DFT results

When Ba3In2Bi4 [C2/m] is calculated with optPBE-vdW (remark: doubtful: it includes the strain energy of another functional's geometry), the formation energy is -0.68 eV/atom.